DFT results

Formula & System & Method & Remark & Hf 4f7/2 core ionization energy (relative to the vacuum level of the surface with no adsorbate, calibrated using one experimental peak) [eV] \\
\hline
aminated (001)-oriented monoclinic HfO$_2$ with surface densities of 3.8 nm⁻² for bridging NH$_2$ and 3.8 nm⁻² for bridging OH & surface Hf atom (bonded to 6 O, and to F of the adsorbate; 1.6 Å below the adsorbate-free surface's top heavy atom) beside reacted HF (split into F (on Hf) and H (on N)), adsorbed at an areal density of 0.95/nm² & PBEsol ΔSCF on r2SCAN+rVV10 geometries & its lab check passed, but had no case like this; the surface is metastable, as it has a lower form; its calibration, in a metal, may not carry over; other products may be lower; less sure for a transition metal in a compound & 20.65 \\